Computed values

- H interstitial close to the Si(001)/Si2N2O interface, 5.6 Å into the Si from interface 1, bonded to 2 Si at charge +1, bonded to 1 Si at charge -1: HISS (remark: one site in one model; shallow levels aren't counted; its depth differs with its charge) stable charge with the Fermi level at the VBM of Si 1 e, stable charge with the Fermi level at the CBM of Si -1 e
- Si3N4/Si(001) interface with a nearby nitrogen vacancy, 0.3 Å into the amorphous Si3N4 from interface 1: r2SCAN (remark: one site in one model; shallow levels aren't counted; the carrier is trapped on other atoms nearby; the defect moves or rebonds away from this site) stable charge with the Fermi level at the VBM of Si 0.00 e, stable charge with the Fermi level at the CBM of Si -1 e
- a regular Si-Si bond with added N near the interface of SiO2 on Si(001) (model 2), 1.9 Å into the Si from interface 1: r2SCAN (remark: one site in one model; shallow levels aren't counted; the defect moves or rebonds away from this site; its rebonding leaves an atom further out short of a bond) stable charge with the Fermi level at the VBM of Si 1 e, stable charge with the Fermi level at the CBM of Si -1 e
- interstitial Si near the interface of Si4O5N2 on Si(001), 1.2 Å into the Si from interface 1, bonded to 1 N + 1 O + 1 Si at charge +2, bonded to 1 N + 3 Si at charge 0: HISS (remark: one site in one model; shallow levels aren't counted) stable charge with the Fermi level at the VBM of Si 2 e, stable charge with the Fermi level at the CBM of Si 0.00 e
- H-decorated V_O near the interface of HfO2/SiO2/Si(001), model 2, 1.0 Å into the amorphous SiO2 from interface 1, the upper (001) face of Si against SiO2: r2SCAN (remark: one site in one model; shallow levels aren't counted) stable charge with the Fermi level at the VBM of Si 1 e, stable charge with the Fermi level at the CBM of Si 0.00 e
- O vacancy near an interface of the ZrO2/SiO2/Si(001) stack, 2.7 Å into the amorphous SiO2 from interface 3, the second interface of SiO2 with ZrO2, at a site bonded to 1 Si + 1 Zr: HSE06 (remark: one site in one model; shallow levels aren't counted; includes a wider rearrangement of the stack) stable charge with the Fermi level at the VBM of Si 2 e, stable charge with the Fermi level at the CBM of Si 0.00 e
- Si vacancy defect near the (001) Si/Al2O3 interface, 4.6 Å into the Si from interface 2, the lower (001) face of Si against Al2O3, at a site bonded to 4 Si: r2SCAN (remark: one site in one model; shallow levels aren't counted; a nearby site is lower; a lower state of another sort isn't counted) stable charge with the Fermi level at the VBM of Si 0.00 e, stable charge with the Fermi level at the CBM of Si -2 e